gaseous CF3OCH3, name: methyl trifluoromethyl ether by ωB97M-V//ωB97X-D3(BJ) (remark: not checked against measurements; spin-contaminated) => anion vertical detachment energy (the anion is in loosely held pieces) 5.41 eV
surface reaction between N(CH3)2* and H2O* giving HN(CH3)2* and OH* on tungsten (110) by rev-vdW-DF2 (remark: not checked against measurements) => reaction energy (each species adsorbed separately) -0.58 eV
gaseous SnEtCl, name: chloro(ethyl)tin by B2GP-PLYP-D3(BJ)//ωB97X-D3(BJ) (remark: not checked against measurements) => vertical ionization energy 8.46 eV, adiabatic ionization energy 8.08 eV, vertical electron affinity 1.03 eV, adiabatic electron affinity 1.21 eV, anion vertical detachment energy 1.28 eV
the gas-phase dissociative electron attachment e⁻ + HfF2 → HfF⁻ + F by CCSD(T)//ωB97X-D3(BJ) (remark: not checked against measurements; the spin-orbit correction may lower a closed shell slightly too much) => thermochemical threshold energy at 0 K 6.69 eV
bixbyite diindium trioxide, H interstitial, charge +1, C1 symmetry, atom: the defect's H, with 1 O as neighbours by r2SCAN => distance H···O (to the nearest acceptor that the O-H faces) 1.78 Å, distance O···O (to the nearest acceptor that the O-H faces) 2.61 Å, angle O-H···O (to the nearest acceptor that the O-H faces) 139 degrees
bare monoclinic HfO2(-111) slab, one impact of a neutral 25 eV Ar atom, incident along the normal, on a line that passes 0.83 Å from O 1.0 Å below the top and 1.46 Å from Hf 1.5 Å below the top, slab at 0 K, at the moment of the greatest force on the projectile by PBEsol on r2SCAN geometries (remark: not checked against measurements; one trajectory, not a mean) => potential energy (relative to the slab at rest and the projectile far away) 13.29 eV
RhCl3 adsorbed on Si-terminated MnP-type RhSi(011) (axes b < a < c) precovered with 3.8 N(CH3)2 per nm², surface cell area 1.58 nm² by optB88-vdW//rev-vdW-DF2 (remark: the same calculation in rev-vdW-DF2 missed its lab check on clean surfaces; the layer rearranges into a higher form than its reference, and a lower one may exist; an adsorbed state may be short-lived; it may split as it lands) => adsorption energy (negative if bound) -4.52 eV, change in adsorption energy from the clean surface (positive if weaker) 0.32 eV
dissociation of Si3H8* into SiH3SiH2SiH2* and H* on the Si-terminated TiSi(210) surface (lattice parameters b < c < a) by optB88-vdW//rev-vdW-DF2 (remark: the same calculation in rev-vdW-DF2 missed its lab check; an adsorbate has partly split; it probably has a faster way to split) => activation barrier from the adsorbed reactant 0.28 eV
a free-standing (001) film of 6 cation layers cut from polar orthorhombic (Pca21) Hf0.5Zr0.5O2, polar axis c, Hf and Zr in alternate planes, at -3% biaxial strain, with 1 × (OH⁻ added on the positive face and H⁺ added on the negative face) per 25 Å² cell by one-shot HSE06 on r2SCAN+rVV10 orbitals and geometries (remark: not checked against measurements; rough, as the bare film leaves this phase) => energy change from the bare film (per pair of charges put on the faces, taking up H2O, negative if favorable) -0.268 eV
amorphous 1:1:4 indium-gallium-zinc oxide, Zn atom (bonded to 4 O at 1.93 to 2.00 Å), pristine, quenched model 4 by r2SCAN with semicore states (remark: such values missed their lab check; a learned potential made the glass; the sign means little, as η is near 1) => quadrupole coupling C_Q of ⁶⁷Zn -9.9 MHz
anatase (titanium(IV) oxide), titanium–oxygen divacancy, charge -1, spin 1/2, about Cs symmetry, nucleus: Ti with 6 O at 1.80 to 2.18 Å, 1.98 Å from the atom with the most spin, mean of 2 alike by PBEsol on HSE06 geometries (remark: this charge is never the stable one) => isotropic ⁴⁷Ti hyperfine coupling a 3.44 MHz, axial ⁴⁷Ti hyperfine coupling b (A∥ = a + 2b) -0.12 MHz, quadrupole coupling eQVzz/h of ⁴⁷Ti -16.3 MHz, net spin on the atom (in its Voronoi cell) -0.028 electrons
germanium (100) surface in the 2×1 reconstruction with one hydrogen atom at each end of every dimer, etch step (*Ge)2(*GeH)GeH + H2O(g) + H2O(g) → (*Ge)2(*GeH)Ge(OH) + H2(g) + H2O(g) (H2O replacing H, with a second H2O as the proton's relay), 1.28 nm² surface cell by HSE06-D3(BJ)//r2SCAN+rVV10 (remark: its k-points omit Γ, so the gap may be too wide) => lowest unoccupied level of the slab (after the step, with any gaseous product gone, relative to vacuum) -3.38 eV
COS adsorbed on β-Si3N4(0001) with 6.0 NH2 and 6.0 NH per nm², coverage 0.67 per nm², intact by r2SCAN+rVV10 => shortest nonbonded distance from adsorbate S to surface N 3.33 Å, largest change in S-C bond length on adsorption -0.004 Å, largest change in C-O bond length on adsorption 0.003 Å
the gas-phase dissociation IrOI → IrI + O by r2SCAN-D4//ωB97X-D3(BJ) (remark: not checked against measurements; a ground state's spin is unsure) => bond dissociation energy at 0 K 5.28 eV
a-Ta2O5 (4.7 OH/nm²), ethanol adsorbed, 1.27 nm² supercell by transition-state theory on optB88-vdW//r2SCAN+rVV10 (remark: not checked against measurements; one patch of a glass that a learned potential made; the slab has a lower form) => Arrhenius activation energy of molecular desorption (250 °C) 1.11 eV, log10 of the rate constant of molecular desorption in s⁻¹ (150 °C) 3.8, log10 of the rate constant of molecular desorption in s⁻¹ (250 °C) 6.4, log10 of the rate constant of molecular desorption in s⁻¹ (350 °C) 8.1, log10 of the rate constant of molecular desorption in s⁻¹ (450 °C) 9.3
4H-carborundum, complex formed by antisite C on the Si sublattice and a B dopant on a Si site, 4H polytype, charge +1, C1 symmetry, local vibrational mode: the highest of 5 found about its light atoms, mainly a stretch of C-C by r2SCAN (remark: the structure may be metastable in r2SCAN; the structure changed as it relaxed; further local modes may be missing) => harmonic wavenumber 1047 cm-1, harmonic wavenumber (¹³C in place of ¹²C at the defect's C) 1026 cm-1, harmonic wavenumber (¹³C in place of ¹²C at a C 1.50 Å from the defect's C) 1031 cm-1
gas-phase dissociation MoCp2Cl2 → MoCp2Cl + Cl by B2GP-PLYP-D3(BJ)//ωB97X-D3(BJ) (remark: not checked against measurements) => bond dissociation energy at 0 K 3.07 eV
Pca2₁ ZrO2 with 6.25% Sc on cation sites, compensated by vacancies on 1.56% of O sites, biaxially strained (+2%) (001) film, one Zr30Sc2O63 special quasi-random supercell, monodomain state, direction 1 the long axis and direction 3 the polar axis, with P measured from fluorite by r2SCAN+rVV10 (remark: not checked against measurements) => piezoelectric constant e33 -2.05 C/m², piezoelectric constant e31 -2.68 C/m², piezoelectric constant e32 -2.00 C/m², piezoelectric constant e15 -0.49 C/m², piezoelectric constant e24 0.55 C/m²
H/Si(100)-(2×1) at one H per dimer atom, reaction Si-H* + Ru(tmm)(CO)3 → Si-Ru(CO)3(tmm·H)* (Ru(tmm)(CO)3 = tricarbonyl(trimethylenemethane)ruthenium), 1.18 nm² slab cell, gas phase at 10 Pa by transition-state theory on HSE06-D3(BJ)//r2SCAN+rVV10 (remark: r2SCAN+rVV10 missed its lab check on sticking probabilities; from a constrained structure, not a true saddle; the product can fall back, so it assumes a further step that takes 1 s; with estimated vibrations) => log10 of the net rate per site in s⁻¹, ignoring competing reactions (150 °C) -12.5, log10 of the net rate per site in s⁻¹, ignoring competing reactions (250 °C) -9.9, log10 of the net rate per site in s⁻¹, ignoring competing reactions (350 °C) -8.3, log10 of the net rate per site in s⁻¹, ignoring competing reactions (450 °C) -8.2
bare (0001) face of ruthenium, reaction RuO4 → RuO4* (between the inhibitors) at a full inhibitor layer of CF3COOH (bound by CF3COOH → C2O2F3* + ½ H2; 6.3 per nm²), 1.57 nm² supercell by rev-vdW-DF2//r2SCAN+rVV10 (remark: not checked against measurements; the inhibitors move aside, over an unknown barrier; the top may be a constrained point on the way into the layer) => transition-state energy (relative to the separated reactants) 2.94 eV, activation barrier (from the adsorbed state) 3.13 eV
amorphous InGaZnO4, O atom (bonded to 2 In, 1 Ga and 1 Zn; 3.22 Å from the defect) at interstitial H (charge +1; as a hydroxyl; nearest metals In at 2.6 Å, In at 2.7 Å, Ga at 3.0 Å, Ga at 3.0 Å and Zn at 3.4 Å) by r2SCAN (remark: not checked against measurements; a learned potential made the glass; without the cell's charged background, about 0.2 eV higher per unit of positive charge; with the core hole its sign may differ) => initial-state O 1s binding-energy shift (relative to its element's mean in the defect-free film) 0.00 eV, initial-state O 1s binding-energy shift (relative to the same atom without the defect) -0.24 eV
amorphous HfO2/amorphous InGa3Zn2O8 heterostructure, O vacancy with added F (charge +1; 0.8 Å into the amorphous InGa3Zn2O8 from the interface; nearest its centre are F at 0.0 Å, Ga at 1.9 Å and Zn at 2.0 Å) in a stack by PBEsol on HSE06 geometries (remark: atoms' shifts narrowly missed their lab check; one small model of the interface; includes a wider rearrangement of the stack) => initial-state O 1s binding-energy shift caused by the defect (one atom 2.9 Å from the defect's centre) 0.32 eV, initial-state O 1s binding-energy shift caused by the defect (one atom 3.0 Å from the defect's centre, the lower in value of 2 sorts there) 0.00 eV, initial-state O 1s binding-energy shift caused by the defect (one atom 3.0 Å from the defect's centre, the higher in value of 2 sorts there) 0.30 eV, initial-state O 1s binding-energy shift caused by the defect (one atom 3.3 Å from the defect's centre) 0.40 eV, initial-state Hf 4f binding-energy shift caused by the defect (one atom 3.6 Å from the defect's centre) 0.15 eV, initial-state O 1s binding-energy shift caused by the defect (one atom 3.6 Å from the defect's centre) 0.14 eV
gas-phase electron-impact dissociative ionization CF3CHFCHF2 + e⁻ → F⁺ + CF3CHFCHF + 2e⁻, parent molecule: 1,1,1,2,3,3-hexafluoropropane by B2GP-PLYP-D3(BJ)//ωB97X-D3(BJ) (remark: this method's mean absolute error is over its lab check's limit) => thermochemical threshold energy at 0 K 22.25 eV
Be-doped rock-salt MgO (1 Be replacing Mg in 16 formula units), (001) film, +1% biaxial epitaxial strain, Cm phase, a_pc ≤ b_pc by PBEsol (remark: the same calculation in r2SCAN+rVV10 missed its lab check; r2SCAN+rVV10 missed a lab check of how strain shifts anatase's soft mode) => soft-mode frequency along a 357 cm-1, soft-mode frequency along b 357 cm-1, soft-mode frequency along c 392 cm-1, soft-mode share of the ionic permittivity along a 0.14, soft-mode share of the ionic permittivity along b 0.14, soft-mode share of the ionic permittivity along c 0.12